First-principles data

Crystal & Symmetry & Case & Theory & Remark & Result \\
\hline
atomic H adsorbed on Ru(10-15) precovered with 2.4 (EtCp) per nm² & - & 1.69 nm² cell & rev-vdW-DF2 & - & q$_{Bader}$(ads) -0.26 e; change in work function due to adsorption -0.01 eV; wavenumber of the stiffest harmonic adsorbate mode 1170 cm^-1 \\
amorphous In-Ga-Zn oxide (In:Ga:Zn = 5:1:3) & - & O atom (bonded to 3 In and 1 Zn at 1.99 to 2.27 Å), defect-free, quenched sample 1 & LAK on r2SCAN geometries & such values missed their lab check; a learned potential made the glass & NQCC C_Q for ¹⁷O -2.23 MHz \\
α-alumina & - & As$_\text{i}$ & DD-RSH-CAM & a lower state may be missing; the guest may have taken a host atom's site; an unsure finite-size correction; the host's gap may be too wide; this method missed its lab check & charge-state transition level (+5/+3) referenced to the VBM 3.28 eV; charge-state transition level (+5/+3) under the CBM 6.70 eV \\
gas-phase ion-pair formation e⁻ + SiF3(NEtMe) → SiF2(NEtMe)⁺ + F⁻ + e⁻ & - & - & PBE0-D3(BJ)//ωB97X-D3(BJ) & not checked against measurements & E$_{th}$ (thermochemical, 0 K) 10.60 eV \\
the gas-phase reaction Ir(MeCp)(cod) → Ir(MeCp) + cod & - & cod: 1,5-cyclooctadiene & ωB97M-V//PBE0-D3(BJ) & not checked against measurements & enthalpy change for the reaction at 298 K 490.4 kJ/mol \\
2H-tungsten diselenide & - & Sc$_\text{W}$ & DD-RSH-CAM & - & nearest-neighbour Sc–Se distance, charge state 0 2.59 Å; Sc off-site displacement, q = 0 0.02 Å; nearest-neighbour Sc–Se distance, charge state -1 2.59 Å; Sc off-site displacement, q = -1 0.01 Å; nearest-neighbour Sc–Se distance, charge state -2 2.60 Å; Sc off-site displacement, q = -2 0.01 Å \\
silicon & No. 227 & ordered alloy with C on 1 of 32 Si sites, neutral Si$_{31}$C supercell, space group I-43m, (111)[11-2] shear, all other stress components relaxed & PBEsol & not checked against measurements; earlier instabilities weren't tested & ideal shear strength τ$_{max}$ (first peak of true stress vs. strain) 6.57 GPa; shear strain (engineering) at peak stress 26.5 %; relative change in theoretical shear strength compared with the undoped material -1.9 % \\
reaction chain-C6* → CCCC* + C2* on Si-terminated C54-TiSi2(111) & - & chain-C6: a chain of bare carbon atoms & optB88-vdW//rev-vdW-DF2 & not checked against measurements; the surface itself rearranges & reaction energy E$_{rxn}$, non-interacting separate adsorbates 0.62 eV \\